Simulation summary

[PBE0-D3(BJ)//ωB97X-D3(BJ)] S-loss channel forming WO2⁻ in DEA to gaseous WO2S (remark: not checked against measurements): 0 K thermochemical limit for the reaction = 2.40 eV
[CCSD(T)//ωB97X-D3(BJ)] gas-phase dissociative electron attachment e⁻ + BMe2Et → BMe2⁻ + C2H5 (remark: not checked against measurements): 0 K thermochemical limit for the reaction = 4.10 eV
[PBE0-D3(BJ)//ωB97X-D3(BJ)] gas-phase ion-pair formation e⁻ + Rh(iPr-amd)(CO) → Rh(CO)⁻ + iPr-amd⁺ (rearranged) + e⁻, iPr-amd: N,N'-diisopropylacetamidinato (remark: not checked against measurements): 0 K thermochemical limit for the reaction = 7.63 eV
[ωB97M-V//ωB97X-D3(BJ)] gas-phase reaction e + P(CF3)3 → CF3⁺ + P(CF3)2 + 2e (remark: not checked against measurements): 0 K thermochemical limit for the reaction = 11.96 eV
[r2SCAN-D4//ωB97X-D3(BJ)] gas-phase dissociative ionization e⁻ + SeEtF → SeEt + F⁺ + 2 e⁻ (remark: not checked against measurements): 0 K thermochemical limit for the reaction = 21.00 eV
[CCSD(T)//ωB97X-D3(BJ)] dissociative ionization of gas-phase SbOCl by electron impact to give SbCl⁺ + O + 2e⁻ (remark: not checked against measurements): 0 K thermochemical limit for the reaction = 12.93 eV
[B2GP-PLYP-D3(BJ)//ωB97X-D3(BJ)] reaction C2F3I(g) + e⁻ → CFICF(g) + F⁻(g), parent molecule: trifluoroiodoethylene (remark: not checked against measurements): 0 K thermochemical limit for the reaction = 1.97 eV
[r2SCAN-D4//ωB97X-D3(BJ)] the gas-phase dissociative electron attachment e⁻ + TeOBr → TeO⁻ + Br (remark: not checked against measurements): 0 K thermochemical limit for the reaction = 0.55 eV
[r2SCAN-D4//ωB97X-D3(BJ)] the gas-phase ion-pair formation e⁻ + PdCp(allyl) → Pd(allyl)⁺ + Cp⁻ + e⁻ (remark: not checked against measurements): 0 K thermochemical limit for the reaction = 7.91 eV
[PBE0-D3(BJ)//ωB97X-D3(BJ)] the gas-phase dissociative electron attachment e⁻ + GeCl2(OtBu) → GeCl2⁻ + OtBu (remark: not checked against measurements): 0 K thermochemical limit for the reaction = 0.25 eV
[B2GP-PLYP-D3(BJ)//ωB97X-D3(BJ)] the gas-phase dissociative ionization e⁻ + WOBr3 → WBr3⁺ + O + 2 e⁻ (remark: not checked against measurements; a ground state's spin is unsure): 0 K thermochemical limit for the reaction = 15.17 eV
[PBE0-D3(BJ)//ωB97X-D3(BJ)] gas-phase dissociative ionization e⁻ + MoCp(CO)3 → Mo(CO)3⁺ + Cp + 2 e⁻ (remark: not checked against measurements): 0 K thermochemical limit for the reaction = 11.90 eV
[r2SCAN-D4//ωB97X-D3(BJ)] gas-phase dissociative ionization e⁻ + MoCl3(OtBu) → MoCl3 + OtBu⁺ (rearranged) + 2 e⁻ (remark: not checked against measurements): 0 K thermochemical limit for the reaction = 9.49 eV
[r2SCAN-D4//ωB97X-D3(BJ)] the gas-phase dissociative electron attachment e⁻ + C5Me5 → C10H14⁻ (SMILES C=C1C(C)=C(C)C(C)=C1C) + H, parent molecule: pentamethylcyclopentadienyl radical (remark: not checked against measurements): 0 K thermochemical limit for the reaction = 1.96 eV
[r2SCAN-D4//ωB97X-D3(BJ)] the gas-phase ion-pair formation e⁻ + TaO2F → TaOF⁺ + O⁻ + e⁻ (remark: not checked against measurements): 0 K thermochemical limit for the reaction = 13.53 eV
[PBE0-D3(BJ)//ωB97X-D3(BJ)] gas-phase ion-pair formation e⁻ + SiMe2(NH2) → SiMe2⁺ + NH2⁻ + e⁻ (remark: not checked against measurements): 0 K thermochemical limit for the reaction = 10.56 eV